MACE-MPA-0 (machine-learned potential) predicts that SnCd$_2$SiAs$_4$ (I$\bar{4}$2m, no. 121) (+2.4% [100] uniaxial strain) has an average volume per atom of 27 Å³ per atom.
HSE06 predicts that SnAg$_2$BeTeSe$_3$ (P1, no. 1) has an average volume per atom of 26 Å³ per atom.